Simulation summary

## Ce3Se8Tl3V (R-3m)
r2SCAN+rVV10 results
computed whole band gap of the insulating spin: 1.37 eV

## MnRuTa6 (I4/mmm)
DFT (r2SCAN) results
bulk modulus: 231 GPa

## HfNiPTa (P2_1/m)
DFT (r2SCAN) results
mean Bader basin volume (Hf): 13.6 Å³
mean Bader basin volume (Ta): 15.1 Å³
mean Bader basin volume (Ni): 14.2 Å³
mean Bader basin volume (P): 17.5 Å³

## Cu3Pd12Pt (P4/mmm)
DFT (r2SCAN) results
states at Fermi level with spin-orbit coupling: 1.23 per eV per atom

## Br3Ce2N (I4_1/a)
r2SCAN+U results
electron density of states mass: 21 m_e
effective density of conduction states at 300 K: 2.5e+21 per cm³
distance to the next conduction band of its spin: 0.00 eV
hole density of states mass: 34 m_e
effective density of valence states at 300 K: 5.1e+21 per cm³
distance to the next valence band of its spin: 0.00 eV

## Heusler AlCo2V
DFT (r2SCAN) results
unscreened plasma energy of free electrons: 2.75 eV
lowest plasmon: 17.47 eV
sunlight absorbed by an opaque piece: 45 %
daylight through a 10 nm film: 6 %
mean interband ε2 from 800 to 2500 nm: 17

## Fe3Nb2Zn (P6_3/mmc)
DFT (r2SCAN) results
width of hyperbolic range: 0.00 eV
mean interband ε2 from 800 to 2500 nm: 56

## DyMo6S8 Chevrel phase
DFT (r2SCAN) results
reflectance (450 nm): 40 %
reflectance (550 nm): 46 %
reflectance (633 nm): 46 %
reflectance (650 nm): 45 %

## Ca2O6PdSc (P2_1/c)
DFT (r2SCAN) results
volume: 11.8 Å³ per atom

## BaGaSn (P3m1)
DFT (r2SCAN) results
absorption of a small sphere in water (400 to 700 nm): 13 μm²/μm³
absorption of a small sphere in water (700 to 1350 nm): 4.8 μm²/μm³

## AgCaF6Sc (P4_2nm)
DFT (r2SCAN) results
r2SCAN gap without the coupling: 3.61 eV

## Hf4PtZn3 (Pmm2)
DFT (r2SCAN) results
colour CIELAB (L*): 75
colour CIELAB (a*): 0.00
colour CIELAB (b*): 7
colour CIELAB (C*): 7